Computed values

| Crystal | Symmetry | Case | Functional | Energy relative to the unstrained cell [meV/atom] | Uniaxial stress, positive in tension [GPa] |
|---|---|---|---|---|---|
| γ-Ge3N4 | Fd-3m | +1% uniaxial strain along [110] | PBE | 1.151 | 3.930 |